According to DFT (r2SCAN), GeIr in Pnma ([100], [001] shear strain component = +3.6%) has a density of states within about 0.2 eV of the Fermi energy of 0.509 states/eV per atom, a total energy per atom referenced to zero strain of 5.495 meV atom⁻¹ and a shear stress of 2.869 GPa.
According to DFT-LDA, C14H10N4O4 in P-1 has a calculated energy band gap of 2.4 eV.
According to DFT-LDA, ordered GaSb0.25As0.75 in P63mc (at the lattice parameters of Ga4SbP3) has a calculated direct gap Eg,dir of 0.478 eV. In experiments on GaSb0.25As0.75 (alloy, F-43m), the band gap is 1.08 eV (film, 300 K, photoemission).
At the DFT (r2SCAN) level, BaCaS4Sr2 in Cmmm (biaxially strained by -3% in the (001) plane, cell otherwise fixed) (remark: doubtful) shows an effective mass of electrons of 0.41 m_0.